r²SCAN gives ThBrF3 (Pnma) a nearest neighbours (Th–F) of 2.29 Å and a nearest neighbours (Th–Br) of 3.04 Å.